hybrid DFT (HSE06) run on Ti₃MoRh₂ (P4/mmm, no. 123), (1 1 0) slab, 8.8 Å film (remark: doubtful: it includes the strain energy of another functional's geometry) finished: surface formation energy = 2.30 J m⁻²